First-principles data

samarium-doped Hf0.5Zr0.5O2 in the polar Pca2_1 phase, Sm on 6.25% of cation sites with compensating V_O on 1.56% of O sites, fully relaxed Hf15Zr15Sm2O63 supercell, one special quasi-random structure
functional: r²SCAN
remark: not checked against measurements
bulk modulus (Voigt–Reuss–Hill average): 202 GPa
arithmetic mean of the Voigt and Reuss shear moduli: 101 GPa

SiF4 adsorbed on bare cubic TaN(100), distorted, coverage 0.65 per nm², intact
functional: r2SCAN+rVV10
remark: partly dissociated, with a bond stretched by over 18%; the thin slab distorts; the surface is metastable, as it has a lower form
shortest adsorbate–surface Si–Ta distance: 2.69 Å
shortest adsorbate–surface F–Ta distance: 2.10 Å
shortest adsorbate–surface Si–N distance: 2.20 Å
largest adsorption-induced change in Si-F bond length: 0.288 Å

HCl/m-ZrO2(-111) at a coverage of 3.0 HCl per nm², starting from the clean surface, simulation cell with a 1.33 nm² cross-section parallel to the surface
functional: r2SCAN+rVV10
remark: from a provisional projection
mean Cl-Zr ICOHP for added Cl bonded to 1 Zr: -3.54 eV
mean ICOBI per Cl–Zr bond, added Cl with 1 Zr neighbors: 0.57

a-Al2O3 with a surface OH coverage of 7.2 per nm², MoCl5 adsorbed on a full inhibitor layer of aniline (bound by aniline + OH* → C6H6N* + H2O; 4.5 per nm²), less one molecule per cell,, cell footprint 1.11 nm²
functional: optB88-vdW//r2SCAN+rVV10
remark: not checked against measurements; one patch of a glass that a learned potential made; the adsorbed precursor has a lower state, perhaps behind a barrier; the slab has a lower form
adsorption energy for molecular (undissociated) adsorption, negative if favorable: -0.85 eV

dimer-reconstructed Si(100)-(2×1) surface with each dimer atom capped by one F, etch step F2(g) → F (on a further Si) + F (on its neighbour Ge and a further Si), with the surface's Ge-Si parted (the first reaction of F2 near the Si-Ge back bond of (*Ge)(*Si)SiF2; once the site has reacted with 1 F2; Ge in place of one of the site's Si neighbours), simulation cell with a 1.18 nm² cross-section parallel to the surface
functional: r2SCAN+rVV10
remark: this method missed its lab check on barriers; another bond may react more easily; the saddle may be that of another motion
intrinsic barrier from the adsorbed state: 0.02 eV
ΔE_TS (relative to the separated reactants): -0.15 eV
barrier height for the reverse reaction: 5.61 eV
overall activation barrier (maximum energy increase from any state to a subsequent one): 0.02 eV

gaseous RhBr(CO)3, name: bromotricarbonylrhodium
functional: ωB97M-V//ωB97X-D3(BJ)
root-mean-square (RMS) radius of the orbital occupied by the extra electron in the geometry-optimized anion: 2.1 Å

dehydrated a-SiO2 surface carrying free OH groups (1.4 per nm²) alongside strained, exposed Si atoms, N atom (in C9H24N3Zr; bonded to 2 C and Zr; N-C 1.45 to 1.47 Å, N-Zr 2.12 Å) of reacted Zr(NEtMe)4 (split into C9H24N3Zr (on O and Si) and C3H8N (on Si)), θ = 0.69 nm⁻²
functional: r2SCAN on r2SCAN+rVV10 geometries
remark: one small patch, and a learned potential made the glass; the surface is metastable, as it has a lower form; other products may be lower
ground-state q_Bader(N): -1.28 e
Bader charge on core-ionised N, counting the hole's positive charge: -1.21 e
Bader electrons gained by the adsorbate upon core-hole creation (overestimates the charge transfer): 0.16

gas-phase dissociative electron attachment e⁻ + AlH(NHMe) → AlH⁻ + NHMe
functional: B2GP-PLYP-D3(BJ)//ωB97X-D3(BJ)
remark: not checked against measurements
0 K thermochemical limit for the reaction: 2.69 eV

gaseous GaMe2(SiMe3), name: dimethyl(trimethylsilyl)gallium
functional: binary-encounter-Bethe (BEB) theory on Hartree-Fock orbitals with an ωB97M-V threshold
remark: not checked against measurements
maximum total electron-impact ionization cross section: 21.4 Å²
electron energy E_max at peak ionization cross section: 70 eV

bare Mo(110), bis(tert-butylimido)bis(dimethylamido)molybdenum adsorbed on a full inhibitor layer of aniline (bound by aniline → C6H6N* + ½ H2; 2.6 per nm²), less one molecule per cell,, 1.54 nm² cell
functional: transition-state theory on optB88-vdW//r2SCAN+rVV10
remark: not checked against measurements; with estimated vibrations
Arrhenius activation energy E_a,des for desorption of the intact molecule, T = 250 °C: 1.10 eV
log10(k_des/s⁻¹) for molecular desorption at 150 °C: 6.6
log10(k_des/s⁻¹) for molecular desorption at 250 °C: 9.1
log10(k_des/s⁻¹) for molecular desorption at 350 °C: 10.8

cadmoselite (CdSe), Ta interstitial (Ta_i)
functional: DD-RSH-CAM
remark: this charge state isn't settled
nearest-neighbour Ta–Se distance, charge state +4: 2.41 Å
nearest-neighbour Ta–Se distance, charge state +3: 2.71 Å
nearest-neighbour Ta–Se distance, charge state +2: 2.81 Å

oxidative addition reaction Rh(acac)(g) + SiH2Cl2(g) → Rh(SiH2Cl)(acac)Cl(g), acac: acetylacetonate
functional: PBE0-D3(BJ)//ωB97X-D3(BJ)
remark: the same calculation in ωB97M-V missed its lab check on transition metals' reaction enthalpies; a ground state's spin is unsure
ΔH of reaction at 298 K: -156.2 kJ mol⁻¹